Computed values

crystal & case & method & remark & transition-state Bader charge of the reacting Cu atom [e] & transition-state Bader charge of the reacting C atom [e] & transition-state Bader charge of the reacting H atom [e] \\
\hline
clean (111) surface of copper & reaction HfCp(NMe2)3 → C11H22HfN3* + H* (by C-H scission; HfCp(NMe2)3 = (cyclopentadienyl)tris(dimethylamido)hafnium) at a full inhibitor layer of HCOOH (bound by HCOOH → CHO2* + ½ H2; 6.7 per nm²), supercell area of 1.48 nm² & r²SCAN+rVV10 & an unconfirmed saddle; the inhibitors move aside, over an unknown barrier & 0.07 & 0.52 & -0.14 \\